monoclinic Li3Mg2UO6 [C2/m, no. 12] by r²SCAN+U shifted to the HSE06 gap => refractive index at 589 nm (nearly perpendicular to the ab plane) 1.84, refractive index at 589 nm (along b) 1.91, refractive index at 589 nm (at 7° from a) 1.93
AgInGeS3 [Cmcm] by r²SCAN shifted to the HSE06 gap => refractive index at 589 nm (along a) 3.24, refractive index at 589 nm (along b) 3.49, refractive index at 589 nm (along c) 3.68